DFT results

Rb2TeBr5Cl (I4mm, no. 107) was studied in r2SCAN (remark: doubtful: the cell and its end members may not have kept one structure), where its Rb2TeCl6–Rb2TeBr6 mixing energy (Fm-3m endmembers as reference) equals 2.725 meV atom⁻¹.
Within r2SCAN, Rb2TeBr3Cl3 (Fmm2, no. 42) (remark: doubtful: the cell and its end members may not have kept one structure) is found to have a Rb2TeCl6–Rb2TeBr6 mixing energy (Fm-3m endmembers as reference) of 4.432 meV atom⁻¹.